Calculated properties

ZrHf<sub>5</sub>(11-20) slab (space group P-6m2), 9.5 Å film; PBEsol (remark: doubtful); density of states within about 0.2 eV of the Fermi level: 0.799 states/eV per atom
ordered Zr<sub>0.5</sub>Ti<sub>0.5</sub>H (space group Pmmm), neutral V<sub>Zr</sub> defect, 32-atom cell; AM05; density of states within about 0.4 eV of the Fermi level: 0.628 states/eV per atom